Computed values

Si DB backed by three Si atoms near the Si(001)/HfSiO4 interface, 0.6 Å into the Si from interface 1, the upper (001) face of Si against HfSiO4, total charge 0, reaction: Si• + HF → Si-F + H
functional: RPBE + transition-state theory with a kT/h prefactor
remark: one path at one site in one model; the released atom ends up bonded, not free; more than one step, with one saddle converged; not checked against measurements
log10 of the zero-point-corrected forward rate per second (at 125 °C): -0.2
log10 of the zero-point-corrected forward rate per second (at 400 °C): 5.4
log10 of the zero-point-corrected reverse rate per second (at 125 °C): 8.1
log10 of the zero-point-corrected reverse rate per second (at 400 °C): 10.3